First-principles data

Crystal & Space group & System & Method & Remark & Result & lab value \\
\hline
rhombohedral PbSiGe$_{2}$ & R3m, rhombohedral & - & PET-OMat-S (machine-learned potential) & - & average volume per atom 27.3 Å³ per atom & - \\
ordered W$_{0.6}$Mo$_{0.4}$ & - & (100) slab, around 13 Å thick, {211} surface in the parent cubic setting, substitutional Nb on the outermost W sites & GGA-PBE & - & N(E) within ~0.2 eV of E$_{F}$ 0.777 states/eV per atom & - \\
trigonal Ga$_{2}$AlAs$_{2}$Sb & P3m1, trigonal & (11-20)-oriented surface, 4.1 Å slab & HSE & - & CBM depth below vacuum 3.46 eV & - \\
orthorhombic Ca$_{2}$PdCd & Amm2, orthorhombic & (010)-oriented surface, 8.3 Å slab & GGA-PBE & - & surface formation energy 0.61 J m⁻² & - \\
monoclinic Pb$_{7}$S$_{6}$Se & C2/m, monoclinic & - & PET-OMAD-S (machine-learned potential) & - & bulk modulus 53 GPa & - \\
tetragonal SiS2 & I-42d & (110) surface, 13.6 Å film & GGA-PBEsol & - & CBM depth below vacuum 4.35 eV & - \\
tetragonal Al$_{2}$AsPO$_{8}$ & I-4, tetragonal & - & GGA-PBE & doubtful: it includes the strain energy of another functional's geometry & heat of formation -2.33 eV per atom & - \\
WC-type NbN & P-6m2, hexagonal & (11-20)-oriented surface, 8.8 Å slab & r2SCAN+SOC & doubtful: it includes the strain energy of another functional's geometry & surface formation energy 3.20 J m⁻² & - \\
A15 Ta & - & (001)-oriented surface, 3.3 Å slab & revPBE & - & N(E) within ~0.2 eV of E$_{F}$ 1.868 states/eV per atom & - \\
monoclinic Ba$_{3}$TaTi$_{2}$O$_{9}$ & P2/m, monoclinic & point defect $\mathrm{Bi_{Ti}}$, substitution level 1/4 & GGA-PBEsol & doubtful & energy of substitution 6.45 eV & - \\
tetragonal SnP & I4mm, tetragonal & (100)-oriented surface, 7.6 Å slab & GGA-PBEsol & - & surface formation energy 0.74 J m⁻² & - \\
monoclinic BiSbTe$_{3}$ & P2/m, monoclinic & 2D sheet, 2L & PET-MAD-S 1.6+D3(BJ) (machine-learned potential) & - & cleavage energy 0.33 J m⁻² & - \\
W2MoSi6 & C222 & Nb substituting for W, 12.5% Nb & GGA-PBE & - & lattice parameter along the a axis 4.635 Å; unit cell dimension b 8.046 Å; length of lattice vector c 6.614 Å; mean dopant-site bond length (CN = 10) 2.649 Å; relative change in volume per atom 0.582 % & - \\
cubic TaMo$_{3}$ & Fm-3m, cubic & - & PET-MAD-S 1.6 (machine-learned potential) & - & heat of formation -0.11 eV per atom & - \\
trigonal Mg$_{2}$PCl & P3m1, trigonal & (11-20)-oriented surface, 4.0 Å slab & PET-MAD-S 1.6 (machine-learned potential) & - & surface formation energy 0.54 J m⁻² & - \\
tetragonal WSi2 & I4/mmm & (100) surface, 8.1 Å film & WC & - & work function φ 5.02 eV & WSi2 (I4/mmm): work function 4.7 eV (approximate mid-value of reported values) \\
rhombohedral BiSbSe$_{3}$ & R3m, rhombohedral & 2D sheet, 2L & DFT-LDA & - & CBM depth below vacuum 5.17 eV & - \\
trigonal K$_{2}$TiF$_{6}$ & P-3m1, trigonal & (10-10)-oriented surface, 9.9 Å slab & r2SCAN+D3(BJ)-ATM & - & E$_{vac}$ − E$_{VBM}$ 7.85 eV & - \\
rhombohedral WSSe & R3m, rhombohedral & 2D sheet, 4L & DFT-LDA & doubtful & work function φ 5.84 eV & - \\
cubic ordered Zn$_{0.25}$Cd$_{0.75}$S & P-43m, cubic & - & WC & doubtful: it includes the strain energy of another functional's geometry & mixing energy relative to CdS and ZnS in the F-43m structure 10.17 meV/atom & - \\
rhombohedral ordered In$_{0.2}$Ga$_{0.8}$As & R3m, rhombohedral & point defect $\mathrm{Mg_{Ga}}$ (site 1 of 4), substitution level 1/16 & SevenNet-l3i5 (machine-learned potential) & - & energy of substitution -0.30 eV & - \\
hexagonal ZrMoS$_{4}$ & P-6m2, hexagonal & at a (0001) biaxial strain of -1.6% & GGA-PBEsol & - & N(E) within ~0.4 eV of E$_{F}$ 0.190 states/eV per atom & - \\
monoclinic InSb$_{3}$Se$_{3}$Te$_{3}$ & Pm, monoclinic & - & PET-OMat-S+D3(BJ) (machine-learned potential) & without LO-TO splitting & highest phonon wavenumber at q = 0 (without LO–TO splitting) 184 1/cm & - \\
monoclinic ZrTiN$_{2}$O & Cc, monoclinic & (010)-oriented surface, 5.4 Å slab & GGA-PBE & - & average nearest-neighbour interatomic distance 1.950 Å; slab thickness between the outermost nuclei 4.427 Å; shortest interatomic distance d$_{min}$ 1.845 Å & - \\